SrLaNiO4 in Cmcm | HSE06 | size of the largest magnetic moment inside any nickel atomic sphere: 1.18 μB
VIrSn in F$\bar{4}$3m | r2SCAN | E$_{hull}$: 40 meV/atom | cohesive energy E$_{c}$: 5.42 eV atom⁻¹ | ρ: 10.85 g/cm³ | formation energy per atom including spin-orbit coupling: -0.392 eV atom⁻¹
Sc$_{3}$GeTe$_{2}$ in C2/c | r2SCAN | occupation n_3d per Sc atom: 1.8 | mean energy of the filled scandium 3d states measured from the Fermi level: -2.69 eV | occupation n_4s per Ge atom: 1.5 | mean energy of the filled germanium 4s states measured from the Fermi level: -8.69 eV | occupation n_4p per Ge atom: 3.5 | mean energy of the filled germanium 4p states measured from the Fermi level: -2.18 eV
Li$_{3}$Cd$_{2}$AuO$_{6}$ in C2/m | r2SCAN | ΔE(VB1–VB2): 0.07 eV
ScPaI$_{6}$ in C2/m | r²SCAN+rVV10 shifted to the HSE06 gap | n$_{∞}$: 2.66 | clamped-ion dielectric permittivity ε(∞): 7.05 | refractive index at 589 nm: 2.02 | optical birefringence (λ → ∞): 1.219 | refractive-index anisotropy at 589 nm: 1.309 | optical absorption edge at 1 μm⁻¹ (direct transitions only): 1.09 eV
Cu$_{2}$MoSe$_{4}$ in I$\bar{4}$2m | r²SCAN+rVV10 | dE_g/dP: -75.2 meV/GPa | theoretical ∂E$_{g}$/∂(ln V): 1.91 eV | theoretical dE_g^dir/d ln V: 1.73 eV | bulk modulus under hydrostatic loading: 25.3 GPa
CoAuSe2 in R-3m | r2SCAN | shear modulus of elasticity: 35.2 GPa | elastic modulus (E): 93.8 GPa | ν: 0.33 | ρ: 8.72 g/cm³ | bulk modulus under hydrostatic loading: 86.8 GPa | universal anisotropy index A^U: 3.0
RbTiBr$_{5}$ in Imm2 | r²SCAN+rVV10 | minimum Ti–Br interatomic distance: 2.36 Å | minimum Rb–Br interatomic distance: 3.38 Å
C$_{14}$H$_{14}$CdN$_{4}$S$_{2}$ in P2$_{1}$/c | r²SCAN+SOC | hole-band spin splitting: 0.00 meV | valence-band linear Rashba/Dresselhaus spin-splitting coefficient: 0.00 eV Å | conduction-electron spin splitting: 0.00 meV | conduction-band spin-splitting constant α: 0.00 eV Å
TaWMo$_{2}$ in Imm2 | r2SCAN | reflectivity for light of wavelength 450 nm: 55 % | reflectivity for light of wavelength 550 nm: 56 % | reflectivity for light of wavelength 633 nm: 58 % | reflectivity for light of wavelength 650 nm: 58 %
AcAlF$_{6}$ in R$\bar{3}$m | r2SCAN | electron DOS mass m$_{de}$: 0.45 m_0 | conduction-band effective DOS at room temperature: 7.6e+18 per cm³ | energy separation between the two lowest conduction bands: 1.62 eV | effective mass of holes: 2.7 m_0 | DOS effective mass m*$_{DOS}$ (holes): 3.3 m_0 | N$_{V}$ (300 K): 1.5e+20 per cm³
C$_{18}$H$_{20}$N$_{2}$NiO$_{4}$ in P$\bar{1}$ | r²SCAN+rVV10 | elastic constant C$_{11}$: 26.2 GPa | elastic constant C$_{12}$: 14.1 GPa | elastic constant C$_{13}$: 5.1 GPa | elastic constant C$_{22}$: 18.0 GPa | elastic constant C$_{23}$: 7.3 GPa | elastic constant C$_{33}$: 26.6 GPa